Computed values

BN (F-43m), carbon–vacancy defect pair (C_B–Va_N), charge +1, spin 1/2, about C3v symmetry, nucleus: B with 4 N at 1.55 to 1.58 Å, 2.46 Å from the atom with the most spin, mean of 3 alike | hybrid DFT (HSE06) (remark: in a test radical the isotropic part was over 25% off the all-electron value) | isotropic component of the boron-11 hyperfine interaction: 17.2 MHz | dipolar hyperfine coupling T of ¹¹B (A∥ = a_iso + 2T): 2.33 MHz